Computed values

Q: What does LAK on r2SCAN geometries give for an O atom (bonded to 1 In, 1 Ga and 2 Zn; 3.37 Å from the defect) at interstitial H (charge -1; as a hydroxyl; nearest metals In at 2.5 Å, In at 2.6 Å, In at 2.8 Å, Zn at 2.8 Å and Ga at 3.0 Å) in a-In–Ga–Zn–O with cation ratio In:Ga:Zn = 1:1:2 (remark: such values missed their lab check; a learned potential made the glass; metals trap two of the electrons, and in HSE06 such forms are almost never as stable as charge +1; includes a lasting rearrangement of the glass)?
A: The ¹⁷O NMR quadrupolar coupling parameter C_Q is 3.16 MHz.

Task: estimate the HSE06 on r2SCAN geometries result for an O atom (bonded to 2 In and 1 Ga; 3.41 Å from the defect) at interstitial H (charge -1; as a hydroxyl; nearest metals In at 2.6 Å, In at 2.8 Å, In at 2.9 Å, Ga at 3.0 Å and In at 3.1 Å) in amorphous In-Ga-Zn oxide (In:Ga:Zn = 2:2:1) (remark: such values missed their lab check; a learned potential made the glass; the structure isn't a minimum in HSE06; metals trap two of the electrons, and in HSE06 such forms are almost never as stable as charge +1; includes a lasting rearrangement of the glass).
Answer: ¹⁷O NMR quadrupolar coupling parameter C_Q 5.61 MHz